Crystal; Symmetry; Case; Functional; Remark; EA [eV]
(0 1 0)-oriented Rb2TiF5 surface; Immm, no. 71; 12.6 Å film; DFT-HSE06; doubtful; 2.46
(0 1 0)-oriented GeS2 surface; Fdd2, no. 43; 9.4 Å film; optPBE-vdW; -; 4.84
(0 1 0)-oriented ordered Mg0.5Cd0.5S0.5Se0.5 surface; Cm, no. 8; 10.4 Å film; DFT-HSE06; -; 3.54
(1 1 0)-oriented Rb3RhH6 surface; Fm-3m, no. 225; 6.1 Å film; r²SCAN+rVV10; -; 0.98
Pt3Se4Te2; Cm, no. 8; sheet, 1 layer; HISS+SOC; doubtful: this k-mesh is coarse for a metal; 3.89
Cd3SSeTe; Cc; (010) surface, 3.8 Å film; DFT (LDA); -; 4.02
(1 0 0)-oriented NbVO5 surface; P4/nmm, no. 129; 13.5 Å film; DFT-PBEsol; -; 5.72
(10-10)-oriented Sr3P2 surface; P-3m1, no. 164; 13.2 Å film; DFT-HSE06; -; 3.29
(0 1 0)-oriented Ba2HgO2Br2 surface; C2/m, no. 12; 6.4 Å film; DFT-HSE06; -; 1.58
(11-20)-oriented ordered MgSe0.5Te0.5 surface; R3m, no. 160; 15.3 Å film; TASK; -; 2.13
CdO; -; (101) film, about 10 Å thick; HISS; -; 4.32
NpSeO5; -; sheet; HISS; -; 4.13
(1 0 0)-oriented ordered CdSe0.5Te0.5 surface; P4/nmm, no. 129; 8.3 Å film; PBEsol+D3(BJ); -; 3.94
(0001)-oriented Sr3IrN3 surface; P63/m, no. 176; 13.1 Å film; DFT (LDA); -; 2.27
(1 0 0)-oriented NaBaAgSnSe4 surface; I-4, no. 82; 14.8 Å film; r²SCAN+SOC; -; 4.06
Sr2AsI; -; (11-20) film, about 9 Å thick (on the ordered crystal's own axes), with Sb for the outermost As; DFT-HSE06; -; 2.42